Computed values

[DFT-PBE] CoNiF₄ (space group Cmmm), +3.6% biaxial strain in the (001) plane, other dimensions held: mean distance to the nearest neighbour = 2.073 Å, shortest distance from Ni to its first shell of neighbours = 2.066 Å, longest distance from Ni to its first shell of neighbours = 2.109 Å
[DFT-PBE] ordered Hf₀.₂₅Zr₀.₇₅O₂ (space group Pmm2), +2.4% biaxial strain in the (100) plane, other dimensions held: calculated smallest direct gap = 4.199 eV
[LAK] NaCuSe (space group P4/nmm): formation energy = -0.7 eV/atom
[MACE-MPA-0 (machine-learned potential)] KLaMoO4 (space group I4mm): lowest optical phonon at the zone centre (negative if imaginary) = -68.53 cm⁻¹
[DFT-r2SCAN] MoSiC₂ (space group P3m1), +3% uniaxial strain along [0001]: lattice constant a = 3.092 Å, lattice constant c = 5.709 Å, density = 5.201 g/cm³, mean distance to the nearest neighbour = 1.945 Å, shortest distance from Mo to its first shell of neighbours = 2.033 Å, longest distance from Mo to its first shell of neighbours = 2.161 Å
[PET-OMat-S+D3(BJ) (machine-learned potential)] AsSbSTe₂ (space group R3m) (remark: without LO-TO splitting): highest zone-center phonon = 207 cm-1
[revPBE+D3(BJ)] ordered Si₀.₅Sn₀.₅ (space group R3m), -0.75% uniaxial strain along [11-20]: density of states within about 0.2 eV of the Fermi level = 0.109 states/eV per atom
[DFT-PBE] orthorhombic perovskite LaYO₃, started as Pna21: energy relative to the Cm structure = -23.91 meV/atom
[optB86b-vdW] ordered Ba₀.₇₅Sr₀.₂₅Si₂ (space group Cmmm), +1.6% biaxial strain in the (001) plane: density of states within about 0.4 eV of the Fermi level = 0.500 states/eV per atom
[DFT-PBEsol] In₃PAs₂ (space group P3m1): lowest optical phonon at the zone centre (negative if imaginary) = 38.45 cm⁻¹
[DFT-PBE] Sc₂Zn₂CP₂ (space group P-6m2), -1.2% biaxial strain in the (0001) plane: calculated band gap = 0.0 eV
[PBE+D3(BJ)] AgI (space group P63mc), started as P63mc: calculated smallest direct gap = 1.446 eV [measured: AgI (wurtzite, P63mc): band gap 2.8 eV (300 K)]